Calculated properties

Formula  Functional  Remark  Shortest distance to an Al atom at the most stable adsorption site [Å]  Elevation above the unadsorbed surface's outermost atom at the energetically lowest site [Å]  Bader charge in the most favourable adsorption site [e]  Adatom spin moment magnitude (Hirshfeld) at the preferred adsorption site [μ_B]
Ti adatom on Al(110)  r²SCAN+rVV10  the adatom is metastable, as it's lower once it enters or rearranges the surface  2.61  1.28  0.57  0.39